HSE06 predicts that an Ag2MgGeSe4(100) slab in I-4 (8.9 Å film) (remark: doubtful: it includes the strain energy of another functional's geometry) has a surface energy σ of 0.51 J m⁻². HSE06 gives a (11-20)-oriented surface of yttrium scandium selenide YScSe2 in P-3m1 (9.5 Å film) (remark: doubtful: it includes the strain energy of another functional's geometry) a surface energy σ of 0.94 J m⁻². PBEsol predicts that a (100)-oriented surface of Ta4W intermetallic in I4/m (3.6 Å film) has a surface energy σ of 3.12 J m⁻². SevenNet-l3i5 (machine-learned potential) predicts that the (11-20) surface of Co2Ag2Cu in R3m (5.3 Å film) has a surface energy σ of 1.29 J m⁻². HSE06 predicts that a (001)-oriented surface of V2CuGa intermetallic in P21/m (8.3 Å film) (remark: doubtful: it includes the strain energy of another functional's geometry) has a surface energy σ of 1.33 J m⁻². r²SCAN predicts that a (11-20)-oriented surface of magnesium tin arsenide MgSn2As2 in R-3m (8.1 Å film) has a surface energy σ of 0.49 J m⁻². HSE06 predicts that the (11-20) surface of PbSnTe2 in R-3m (9.0 Å film) (remark: doubtful: it includes the strain energy of another functional's geometry) has a surface energy σ of 0.21 J m⁻². HISS+SOC predicts that the (110) surface of half-Heusler TiIrAs in F-43m (10.4 Å film) (remark: doubtful: it includes the strain energy of another functional's geometry) has a surface energy σ of 2.04 J m⁻².